Calculated properties

According to HSE06, orthorhombic RbLi2N3H6 (space group No. 63) has a calculated band gap Eg of 3.51 eV. At the r2SCAN level, orthorhombic Au5Pd5Ca2 (space group No. 47) shows a calculated band gap Eg of 0.00 eV. At the r2SCAN level, monoclinic SnRhCa2Ge (space group No. 12) shows a calculated band gap Eg of 0.00 eV. At the GW (G0W0@r²SCAN) level, cubic ordered ZnTe0.25Se0.75 (space group No. 215) shows a calculated band gap Eg of 2.43 eV. According to HSE06, triclinic C2H10K4N2OPbSe4 (space group No. 2) has a calculated band gap Eg of 2.23 eV. According to GW (G0W0@r²SCAN), monoclinic OsSbSe (space group No. 14) has a calculated band gap Eg of 1.45 eV. According to HSE06, monoclinic MgNaBO3 (space group No. 15) has a calculated band gap Eg of 5.66 eV. According to HSE06, PdRhTe (space group P21/m) has a calculated band gap Eg of 0.00 eV. At the HSE06 level, trigonal Bi2CeLi2Na (space group No. 164) shows a calculated band gap Eg of 0.53 eV. According to HSE06, triclinic Am2CoO4 (space group No. 2) has a calculated band gap Eg of 0.00 eV. According to HSE06, hexagonal SiP2O7 (space group No. 176) has a calculated band gap Eg of 8.19 eV. At the r2SCAN level, monoclinic ErKP4O12 (space group No. 4) (remark: 4f levels left out) shows a calculated band gap Eg of 6.23 eV. At the HSE06 level, monoclinic FeAsSe (space group No. 10) shows a calculated band gap Eg of 0.00 eV. Experiment gives FeAsSe (arsenopyrite type, P21/c) a band gap of 0.6 eV (ceramic, thermal gap, from resistivity at 600-900 K, resistivity vs temperature). At the HSE06 level, 4H-SiC shows a calculated band gap Eg of 3.14 eV. When it is measured, the band gap is 3.3 eV (4H). At the HSE06 level, tetragonal Bi2Pd2Ba (space group No. 139) shows a calculated band gap Eg of 0.00 eV. At the HSE06 level, monoclinic OsNaBr6 (space group No. 15) shows a calculated band gap Eg of 1.42 eV. At the HSE06 level, monoclinic LaSb3Te6 (space group No. 11) shows a calculated band gap Eg of 0.83 eV. According to r2SCAN, tetragonal Au2CuMn (space group No. 123) has a calculated band gap Eg of 0.00 eV. According to r²SCAN+rVV10, Ho(NO3)3 (space group P21/c) (remark: 4f levels left out) has a calculated band gap Eg of 3.90 eV. According to HSE06, CaCdSnF6 (space group P312) has a calculated band gap Eg of 4.39 eV. According to r²SCAN+rVV10, rhombohedral ThTb3K3Se8 (space group No. 166) (remark: 4f levels left out) has a calculated band gap Eg of 2.32 eV. At the r2SCAN level, tetragonal BiPd4Ba2As3 (space group No. 115) shows a calculated band gap Eg of 0.00 eV. According to HSE06, MnVF4 (space group P21/c) has a calculated band gap Eg of 3.21 eV. According to HSE06, monoclinic Tc2TlLiO8 (space group No. 12) has a calculated band gap Eg of 3.76 eV.